A (100)-oriented film of MoCo2Pt (about 7 Å thick, with nickel in place of the outermost cobalt) was studied in r2SCAN meta-GGA, where its net magnetic moment equals 0.31 μB per atom.
A sheet of VTe3 [P21/m] (2 layers) was studied in rev-vdW-DF2, where its net magnetic moment equals 0.13 μB per atom.
Within HSE06 hybrid DFT, the (11-20) face of trigonal Mo3MnAl2C2 [P3m1, trigonal] (5.9 Å thick layer) is found to have a net magnetic moment of 0.38 μB per atom.
The (100) face of tetragonal Ir5Co4 [I4/mmm, tetragonal] (7.8 Å thick layer) was studied in SOGGA (remark: not the ground state), where its net magnetic moment equals 0.83 μB per atom.
Within r2SCAN meta-GGA, the (100) face of monoclinic Pt2Ni8Ga [C2/m, monoclinic] (12.3 Å thick layer) is found to have a net magnetic moment of 0.55 μB per atom.
Within PBEsol+U, Heusler DyPd2In (remark: doubtful: the run may have ended in a false, metastable or unconverged electronic or spin state) is found to have a net magnetic moment of 1.12 μB per atom.
monoclinic Ir8Rh2Co [C2/m, monoclinic] was studied in r2SCAN+rVV10, where its net magnetic moment equals 0.19 μB per atom.
Within TASK, orthorhombic MnSnPb [Ima2, orthorhombic] is found to have a net magnetic moment of 1.25 μB per atom.
Within optB88-vdW, the (110) surface of PdCrO4 [I41md] (8.9 Å film) is found to have a net magnetic moment of 0.15 μB per atom.
The (11-20) face of rhombohedral Co3Ni [R-3m, rhombohedral] (6.1 Å thick layer) was studied in HSE06 hybrid DFT, where its net magnetic moment equals 1.66 μB per atom.
Within vdW-DF-C09, the (10-10) surface of Ru3Co [P63/mmc] (9.1 Å film) is found to have a net magnetic moment of 0.18 μB per atom.
Within optPBE-vdW, a (101)-oriented film of Fe8N (around 8 Å in thickness) is found to have a net magnetic moment of 2.06 μB per atom.
Within N12, triclinic Ni12AlAgCu2 [P-1, triclinic] is found to have a net magnetic moment of 0.24 μB per atom.
Within HSE06 hybrid DFT, the (11-20) face of rhombohedral NiAg2Cu4 [R3m, rhombohedral] (5.3 Å thick layer) is found to have a net magnetic moment of 0.14 μB per atom.
The (100) face of tetragonal MnPd4Cu4 [I4/mmm, tetragonal] (7.9 Å thick layer) was studied in DFT-LDA, where its net magnetic moment equals 0.47 μB per atom.
hexagonal Hf2MnO3 [P-62c, hexagonal] was studied in PBEsol+SOC, where its net magnetic moment equals 0.54 μB per atom.